DFT results

SC16 GaAs (Pa-3), (001) surface, 3.5 Å film / GGA-PBE / EA 3.78 eV [experiment: GaAs (F-43m): electron affinity 4 eV (clean surface, approximate value)]
ZrTiN2O (Cc), (010) surface, 10.8 Å film / GGA-PBE / nearest-neighbor distance averaged over all atoms 1.969 Å / slab thickness d between the centres of the outermost atoms 9.663 Å / min. internuclear distance 1.853 Å
Pb6S3SeTe2 (P2/m), (110) surface, 3.8-Å-thick slab / GGA-PBE / nearest-neighbor distance averaged over all atoms 2.767 Å / slab thickness d between the centres of the outermost atoms 2.933 Å / min. internuclear distance 2.572 Å
La2Ni2In (P4/mbm), (100) surface, 3.8-Å-thick slab / LDA / WF 2.61 eV